Calculations on AlB7P8 (Imm2) with PBE+D3(BJ) (remark: doubtful: the gap is so narrow that the bands may be inverted) yield a harmonic average of the effective mass of holes over crystal directions of 0.436 m_0.
Calculations on the scandium indium nitride Sc2InN3 (P-3m1) ((10-10) biaxial strain, ε = -1%) with r2SCAN+D3(BJ) yield a harmonic average of the effective mass of holes over crystal directions of 0.430 m_0.